DFT results

RPBE//r2SCAN+rVV10 run on Al-adatom-stabilized clean AlN(0001)-(2×2) surface, neutral Sc atom on Al's site, in-plane supercell area 1.00 nm² (remark: r2SCAN+rVV10 missed its lab check; includes a rearrangement of the surface) finished: segregation energy from the fifth atomic layer to an adatom's place (negative if favourable) = 0.44 eV
RPBE ΔSCF on r2SCAN+rVV10 geometries run on bare W(110), N atom (in NH2; bonded to 2 H, and to 2 W of the surface) of the adsorbed product of the step NH3 → NH2* + H* (NH3 dissociates at a bond to H), coverage 0.88 per nm² (remark: its lab check passed, but had no case like this; the product may have lower forms) finished: core-level N 1s binding energy (from the Fermi level, calibrated to one measured line) = 398.27 eV
HSE06 run on zinc-blende ZnSe (space group F-43m), Er on Zn's site (remark: this method missed its lab check) finished: highest stable charge = 1 e, lowest stable charge = 0.00 e
PBEsol on HSE06 geometries run on monoclinic gallium sesquioxide, gallium-site beryllium complexed with gallium-site titanium, charge +1, spin 1/2, on the Ga site with 4 O at a mean 1.84 Å and the Ga site with 6 O at a mean 2.00 Å, about Cs symmetry, nucleus: O with 1 Be at 1.59 Å and 2 Ga at 1.83 to 1.94 Å, 2.68 Å from the atom with the most spin, mean of 2 alike finished: isotropic ¹⁷O hyperfine coupling a = -4.36 MHz, axial ¹⁷O hyperfine coupling b (A∥ = a + 2b) = -13.5 MHz, quadrupole coupling eQVzz/h of ¹⁷O = 4.26 MHz, net spin on the atom (in its Voronoi cell) = 0.086 electrons
HSE06 + one-dimensional multiphonon theory run on c-elemental silicon, substitutional zinc impurity complexed with an oxygen interstitial, total spin moment of 1 μB in the -1 charge state and 0 μB in the -2 charge state (remark: the pair isn't bound at some charges; one vibration describes it poorly; from an extrapolated curve; other routes probably dominate; such values missed their lab check badly, and real capture can be far faster) finished: direct multiphonon capture cross-section at 300 K (hole capture at charge -2) = 1.1e-23 cm², direct multiphonon capture cross-section at 450 K (hole capture at charge -2) = 2.3e-22 cm², direct multiphonon capture coefficient at 300 K (hole capture at charge -2) = 1.7e-16 cm³/s, activation energy of the capture cross-section near 300 K (hole capture at charge -2) = 0.18 eV
r2SCAN run on indium gallium oxide (amorphous, 2 In per 1 Ga), H atom (neighbours Ga at 1.65 Å (which has 4 O), In at 2.20 Å (5 O); nearest O at 2.55 and 2.75 Å) at an O vacancy holding one H (charge -1; as H on metal; the missing O was bonded to 1 In and 2 Ga; nearest metals Ga at 1.8 Å, Ga at 2.0 Å, In at 2.4 Å, Ga at 2.8 Å and In at 3.1 Å) (remark: such values missed their lab check, which had only other elements; a learned potential made the glass; it may ionize in a larger cell; metals trap two of the electrons, and in HSE06 such forms are almost never as stable as charge +1) finished: quadrupole coupling C_Q of ²H = 0.066 MHz, field-gradient asymmetry η = 0.11
rev-vdW-DF2 run on the transition state for diffusion of N into the Si-terminated MnP-type RhSi(011) surface, axes b < a < c, the most weakly bound atom of an adsorbed layer of 5.1 N atoms/nm² (4 per cell), with the others left on the surface, between its most stable site on the surface and that up to 2.15 Å deep (remark: the saddle leads to a state with another adatom moved) finished: height of N above the clean surface's top atoms = -0.92 Å, distance from N to the nearest Si = 1.81 Å, distance from N to the nearest Rh = 1.98 Å, distance from N to the nearest other N of the layer = 2.90 Å, Bader charge of N = -1.22 e
r2SCAN run on wurtzite GaN alloyed with Mg and Zr at 16.7% and 16.7% of the cation sites, respectively, (0001) layer under equibiaxial strain of 0%, one Ga32Mg8Zr8N48 special quasi-random cell, domain-wall-free polarity inversion through the h-BN-like layered structure (remark: the same calculation in r2SCAN+rVV10 missed its lab check; real films switch at far lower fields) finished: intrinsic coercive field from the path's steepest slope (forward) = 27.2 MV/cm, intrinsic coercive field from the path's steepest slope (backward) = 27.4 MV/cm
r2SCAN+rVV10 run on BPSG with an atomic ratio B:P:Si = 3:2:14 (modeled as Si28B6P4O75), reaction P=O + H2 → P(H)-OH of one molecule with one P=O bond, at one 1.46 Å bond picked for a low transition state, with the attacked P bonded to O at 1.46, O at 1.56, O at 1.57 and O at 1.58 Å, and the double bond's O to 1 P (remark: this method missed its lab check on reaction energies; the glass is a bond-switching model) finished: reaction energy (from the free gas and the empty glass, negative if favourable) = 0.37 eV
r2SCAN on HSE06 geometries run on cubic yttrium sesquioxide, yttrium-site germanium complexed with yttrium-site hafnium, charge -1, spin 1/2, on the Y site with 6 O at a mean 2.28 Å and the Y site with 6 O at a mean 2.28 Å, about C1 symmetry, nucleus: Y with 6 O at 2.20 to 2.35 Å, 3.42 Å from the atom with the most spin finished: net spin on the atom (in its Voronoi cell) = 0.054 electrons
harmonic transition-state theory on rev-vdW-DF2 run on decomposition of surface-bound CH3CH2I to surface-bound CH3CHI and H on Ru(0001) with 5.9 coadsorbed CH3 per nm², slab cell with a surface area of 1.02 nm² (remark: this method missed its lab check on clean surfaces' barriers; the barrier may be too high, as the path starts above the reactants' lowest state) finished: log10 of the forward rate constant in s⁻¹ (200 °C) = 3.8, log10 of the forward rate constant in s⁻¹ (300 °C) = 5.2, log10 of the forward rate constant in s⁻¹ (400 °C) = 6.2
HSE06-D3(BJ) run on β-Si3N4(10-10) with 4.5 NH2 and 4.5 NH per nm², band of the antisymmetric C-H stretch of CH3 bonded to Si (6 modes per cell) at the reacting site after the step N-H* + SiMe3(NMe2) → N-SiMe3* + HNMe2, 1.3 nm² cell (remark: such values missed their lab check in r2SCAN+rVV10; the product may have lower forms) finished: harmonic wavenumber (intensity-weighted mean) = 3123 cm-1
HISS run on O vacancy near the interface of a-Al2O3 on In2O3(001) in the bixbyite (Ia-3) structure, z = 1.1 Å into a-Al2O3 (z = 0 at interface 2), bonding neighbors: 3 Al, 1 In (remark: one site in one model; one charge is only metastable; a charge may be bound only by the small cell; the same calculation in HSE06 missed its lab check) finished: transition level above valence band of bixbyite In2O3 (+1/0) = 3.96 eV
r2SCAN run on amorphous In-Ga oxide (In:Ga = 1:5), O atom (bonded to 3 Ga at 1.81 to 1.94 Å) (the lower in coupling of 2 such), defect-free, quenched sample 3 (remark: such values missed their lab check; a learned potential made the glass) finished: quadrupole coupling C_Q of ¹⁷O = 4.20 MHz, field-gradient asymmetry η = 0.78
r2SCAN+rVV10 run on hydroxylated monoclinic HfO2(001), with 7.6 bridging OH per nm², surface Hf atom (bonded to 6 O, and to O of the adsorbate; 1.1 Å below the adsorbate-free surface's top heavy atom) beside intact adsorbed EtOH, coverage 0.95 per nm² finished: shortest bond length Hf-O = 1.98 Å, longest bond length Hf-O = 2.25 Å, bond length Hf-O (to the adsorbate) = 2.35 Å
r2SCAN+rVV10 run on polar o-HfO2 co-doped on the cation sublattice with Mg (3.12%) and W (3.12%), zero stress, single Hf30MgWO64 SQS, homogeneous polarization switching via the tetragonal phase (remark: not checked against measurements; the tetragonal structure is no minimum here, so the path may pass by others) finished: switching barrier = 75.1 meV per formula unit, energy of the reversed state relative to the start, with the dopants left in place = -1.3 meV per formula unit, spontaneous polarization (half the charge switched along c) = 53.5 μC/cm²
RPBE on rescaled r2SCAN geometries run on tetragonal tungsten silicide (space group #139), one He atom captured by the Si monovacancy (remark: not checked against measurements) finished: log10 of the vacancies per host atom needed to trap half of the He (100 °C) = -49.3, log10 of the vacancies per host atom needed to trap half of the He (400 °C) = -27.6, log10 of the vacancies per host atom needed to trap half of the He (800 °C) = -17.6
HSE06 run on rutile titanium(IV) oxide (space group #136), oxygen-site fluorine complexed with oxygen-site fluorine, charge +1, spin 1/2, about C1 symmetry, nucleus: O with 3 Ti at 1.88 to 2.03 Å, 2.03 Å from the atom with the most spin (remark: this charge is never the stable one) finished: principal ¹⁷O hyperfine value (smallest in size) = 0.79 MHz, principal ¹⁷O hyperfine value (middle in size) = 7.82 MHz, principal ¹⁷O hyperfine value (largest in size) = 9.59 MHz, core-polarization part of the isotropic ¹⁷O hyperfine coupling = -1.27 MHz
r2SCAN run on hexagonal niobium disilicide (space group #180), silver diffusion via vacancies, on the Si sublattice, in a pair with one Si vacancy finished: Bader charge of Ag (at the transition state) = -0.51 e, magnetic moment of Ag (at the transition state) = 0 μB, relaxation volume (at the transition state) = 7.3 Å³, shortest Ag-Si distance (at the transition state) = 2.58 Å, shortest Ag-Nb distance (at the transition state) = 2.72 Å
PBE0-D3(BJ)/SMD//B3LYP-D4 run on the aqueous cleavage of the Si-Si bond of SiH(OH)-Si on an edge of a ten-atom cage cut from silicon and capped with H, as on a (100) face (a cluster model of silicon) by HF with H3O⁺, 3 further explicit waters, etchant at 1 mol/L, its parts already together, associative path (remark: this method missed its lab check) finished: Gibbs energy barrier at 25 °C (largest rise from the reactants or any minimum reached first) = 102.7 kJ/mol, log10 of the Eyring rate per bond in s⁻¹ (25 °C, 1 mol/L of preassociated etchant) = -5.2
HISS run on interstitial O near the interface of SiO2 on Si0.75Ge0.25(110) strained to Si, 0.3 Å deep in Si0.75Ge0.25 from interface 1, bonded to 2 Si in the 0 charge state and to 2 Si in the -2 state (remark: one site in one model; a metastable level in HSE06; its rebonding leaves an atom further out short of a bond; the same calculation in HSE06 missed its lab check) finished: transition level above valence band of Si0.75Ge0.25 (-1/-2) = 1.16 eV
LAK on r2SCAN geometries run on amorphous Ga-Zn oxide (Ga:Zn = 1:2), Zn atom (bonded to 4 O; 3.27 Å from the defect) at an O vacancy holding two H (charge 0; as two H on metals; the missing O was bonded to 1 Ga and 3 Zn; nearest metals Ga at 1.8 Å, Zn at 2.1 Å, Zn at 2.2 Å, Zn at 3.1 Å and Zn at 3.2 Å) (remark: such values missed their lab check; a learned potential made the glass; includes a lasting rearrangement of the glass) finished: quadrupole coupling C_Q of ⁶⁷Zn = -19.1 MHz
HSE06 on r2SCAN geometries run on indium zinc oxide (amorphous, 2 In per 1 Zn), O atom (bonded to 3 In and 1 Zn; 3.91 Å from the defect) at an O vacancy (charge 0; the missing O was bonded to 4 In; nearest metals In at 1.4 Å, In at 2.0 Å, In at 2.4 Å, In at 2.8 Å and Zn at 3.7 Å) (remark: such values missed their lab check; a learned potential made the glass; the sign means little, as η is near 1) finished: quadrupole coupling C_Q of ¹⁷O = -3.44 MHz
r2SCAN run on hexagonal tantalum disilicide (space group #180), oxygen interstitial, most favorable position, O 2-fold coordinated by Si finished: shortest O-Si distance = 1.68 Å, distance of O from the nearest ideal Si site = 1.28 Å
PBEsol on HSE06 geometries run on alpha-quartz germanium(IV) oxide, germanium-site hafnium complexed with oxygen-site nitrogen, charge state +1, total spin 1, approximate point group C1 finished: net spin on all the Ge atoms = 0.01 electrons, net spin on all the Hf atoms = -0.02 electrons, net spin on all the N atoms = 1.78 electrons, net spin on all the O atoms = 0.23 electrons
HSE06-D3(BJ)//r2SCAN+rVV10 run on α-cristobalite SiO2(101) slab with 4.9 single Si–OH groups per square nanometer of surface, reaction O-Si(NMe2)3* + H2O → O-Si(NMe2)2(OH)* + HNMe2 (co-reactant's ligand exchange; following O-H* + Si(NMe2)4 → O-Si(NMe2)3* + HNMe2; the grafted Si is bonded to one O of the surface), A_cell = 1.63 nm² (remark: r2SCAN+rVV10 missed its lab check on barriers) finished: activation barrier (from the adsorbed state) = 1.31 eV, transition-state energy (relative to the separated reactants) = 0.61 eV, reverse barrier (from the adsorbed products) = 1.43 eV
optB88-vdW//rev-vdW-DF2 run on CH3O adsorbed on Rh(100), slab cell with a surface area of 1.16 nm² (remark: the surface itself rearranges; at best metastable in rev-vdW-DF2; a forced packing, past saturation) finished: mean formation energy per adsorbate (12.0 per nm², against CH4(g), H2O(g) and H2(g)) = 1.59 eV
r2SCAN+rVV10//rev-vdW-DF2 run on H adatom on the mixed Al/Sc-terminated Al3Sc(111) surface with 3.0 Cp per nm² preadsorbed, slab cell with a surface area of 2.03 nm² (remark: the same calculation in rev-vdW-DF2 missed its lab check on clean surfaces; the surface itself rearranges; may include a further rebuilding of the surface; the clean surface's cell may differ in width) finished: change in adsorption energy from the clean surface (positive if weaker) = 0.12 eV
HSE06 on r2SCAN geometries run on rutile GeO2 (P42/mnm) with Cl/(Cl+O) = 3.12% (2.2×10²¹ cm⁻³), periodically repeated neutral dopants, lattice constants fixed at the undoped r2SCAN values, no SOC (remark: this method missed its lab check) finished: calculated change in the band gap on doping (between the host-like band edges) = -0.220 eV
HISS run on a Si vacancy near the interface of SiO2 on 4H-SiC(1-100), 2.1 Å into the 4H-SiC from interface 2, at a site bonded to 4 C, Fermi level at the VBM of 4H-SiC, against Si (remark: one site in one model; the defect moves or rebonds away from this site; includes a wider rearrangement of the stack; not checked against measurements) finished: formation energy (charge +2) = 2.36 eV, formation energy (charge +1) = 3.71 eV, formation energy (charge 0) = 6.66 eV
PBEsol run on single P atom adsorbed on Ag(100) (remark: the same calculation in r2SCAN+rVV10 missed its lab check on barriers) finished: hopping diffusion barrier in the easiest direction = 1.090 eV
harmonic transition-state theory on optB88-vdW//rev-vdW-DF2 run on bond scission in Co(CO)3(NO)* to give Co(CO)2(NO)* and CO* on Si-terminated CoSi2(111) with a pre-existing H adlayer of 8.1 atoms per nm², slab cell with a surface area of 1.12 nm² (remark: the same calculation in rev-vdW-DF2 missed its lab check on clean surfaces' barriers; counts from the reactant's rearranged layer; the top may be too high, as its layer is in a higher form than the reactant's; any barrier to entering the layer is left out; may be too fast, as any rise to the separated fragments isn't counted) finished: log10 of the reaction probability per collision from the gas (300 °C, if the layer doesn't block it) = -6.9